{"compound": "α-SiO2 (cristobalite) (101) functionalized with 4.9 OCH3 groups per nm²", "system": "etch step (*O)3Si(OCH3) + H2O(g) → (*O)3Si(OH) + CH3OH(g) (H2O replacing OCH3), in-plane cell area of 1.63 nm²", "method": "r2SCAN+rVV10", "highest occupied level of the slab (before the step, relative to vacuum) [eV]": -6.72, "lowest unoccupied level of the slab (before the step, relative to vacuum) [eV]": -0.48, "change in the cell's outward dipole (at the transition state, from the surface before the step) [e Å]": 0.12}
{"compound": "β-Si3N4(0001) with 6.0 Cl and 6.0 NH per nm²", "system": "etch step (*N)2(*NH)SiCl + HF(g) + H2O(g) → (*N)2SiClF + *NH2 + H2O(g) (HF breaking the Si-N back bond (to *NH), with H2O as the proton's relay), 1.50 nm² cell", "method": "r2SCAN+rVV10", "remark": "one edge is a state of the slab's back; the path runs on past a lower adduct", "highest occupied level of the slab (after the step, with any gaseous product gone, relative to vacuum) [eV]": -6.56, "lowest unoccupied level of the slab (after the step, with any gaseous product gone, relative to vacuum) [eV]": -1.98}